Simulation summary

At the vdW-DF2 level, the (100) surface of CdHg2SSe2 in Cmc21 (19.2 Å film) shows an ionization energy of 5.77 eV.